Computed values

r2SCAN meta-GGA gives Te substituting for Se (next to 3 Ta) in TaMoSe4 (P-6m2) (1 in 16) (remark: doubtful: it includes the strain energy of another functional's geometry) a ΔE_sub of 0.93 eV.

PET-OMat-S (machine-learned potential) predicts that the point defect In_Ti in 1T-titanium diselenide (1/9 substitution) (remark: doubtful: it includes the strain energy of another functional's geometry) has a ΔE_sub of 2.88 eV.

DFT (PBE) predicts that the point defect N_O (site 1 of 3) in orthorhombic tantalum pentoxide (Cmmm, #65) (1/20 substitution) has a ΔE_sub of 5.29 eV.

SevenNet-0+D3(BJ) (machine-learned potential) gives the point defect Ge_Al (site 2 of 2) in monoclinic Ga3Al2As5 (Cm, #8) (1/6 substitution) a ΔE_sub of 0.97 eV.

PBEsol+D3 gives the point defect As_S in rhombohedral Ga2CS (R3m, #160) (1/7 substitution) (remark: doubtful: it includes the strain energy of another functional's geometry) a ΔE_sub of 1.89 eV.

MACE-MPA-0+D3(BJ) (machine-learned potential) gives the point defect Y_Hf in orthorhombic HZO (Pban, #50) (1/4 substitution) a ΔE_sub of 1.98 eV.

WC predicts that Pb substituting for Ga in GaAlO3 (R3c) (1 in 8) (remark: doubtful: it includes the strain energy of another functional's geometry) has a ΔE_sub of 4.43 eV.

r2SCAN meta-GGA predicts that the point defect Ru_Mo in a sheet of MoWO4 (1/6 substitution) has a ΔE_sub of 4.76 eV.

DFT (PBE) gives the point defect Bi_Mo in triclinic MoWSe4 (P-1, #2) (1/4 substitution) (remark: doubtful: it includes the strain energy of another functional's geometry) a ΔE_sub of 5.05 eV.

DFT-LDA gives the point defect P_Te in a sheet of BiSbSe2Te (1/7 substitution) (remark: doubtful: it includes the strain energy of another functional's geometry) a ΔE_sub of 1.37 eV.

PW91 predicts that the point defect In_Zn in rhombohedral ZnCu3Mg2 (R-3m, #166) (1/4 substitution) (remark: doubtful: it includes the strain energy of another functional's geometry) has a ΔE_sub of 0.45 eV.

PET-OMat-S (machine-learned potential) predicts that the point defect Sr_Y (site 1 of 2) in rhombohedral AlY2LaO6 (R3, #146) (1/6 substitution) has a ΔE_sub of 3.92 eV.

MACE-MPA-0 (machine-learned potential) gives the point defect In_Ga (site 1 of 3) in trigonal Al3Ga3P2As4 (P3m1, #156) (1/9 substitution) a ΔE_sub of 0.55 eV.

DFT (PBEsol) predicts that the point defect Cl_Te in cubic ZnMg3Te4 (P-43m, #215) (1/16 substitution) (remark: doubtful) has a ΔE_sub of 0.11 eV.

PET-OMat-S (machine-learned potential) predicts that Cl substituting for Se in Sn2S3Se (P3m1) (1 in 4) (remark: doubtful: it includes the strain energy of another functional's geometry) has a ΔE_sub of -0.95 eV.

r2SCAN meta-GGA gives Co substituting for Ru in Ru (Fm-3m) (1 in 27) a ΔE_sub of 0.58 eV.

MACE-MPA-0 (machine-learned potential) predicts that the point defect S_N (site 1 of 2) in trigonal Ga2NP (P3m1, #156) (1/8 substitution) has a ΔE_sub of -0.59 eV.

DFT (PBE) predicts that the point defect As_Se in antifluorite lithium selenide (1/16 substitution) has a ΔE_sub of 3.05 eV.

DFT (PBE) predicts that the point defect Be_Al (site 2 of 3) in monoclinic Al3Ga4As7 (Cm, #8) (1/6 substitution) (remark: doubtful) has a ΔE_sub of 1.14 eV.

DFT (PBE) gives the point defect P_Se in hexagonal ReHfS2Se2 (P-6m2, #187) (1 in every 8, with +2.4% equibiaxial strain parallel to (0001) in the ordered crystal's frame) (remark: doubtful: it includes the strain energy of another functional's geometry) a ΔE_sub of 1.82 eV.

DFT (PBE) predicts that the point defect I_S in a sheet of hafnium disulfide (1/24 substitution) (remark: doubtful) has a ΔE_sub of 0.85 eV.

PET-OMAD-S (machine-learned potential) predicts that the point defect Al_Ge (site 2 of 5) in monoclinic WGeSi (Cm, #8) (1/15 substitution) has a ΔE_sub of -0.51 eV.

DFT (PBE) gives the point defect Au_Cu (site 3 of 3) in eta2-CuAl (1/15 substitution) (remark: doubtful: it includes the strain energy of another functional's geometry) a ΔE_sub of -0.09 eV.

r2SCAN meta-GGA predicts that the point defect Ti_Sc in monoclinic scandium tantalate (C2/c, #15) (1/4 substitution) has a ΔE_sub of 2.36 eV.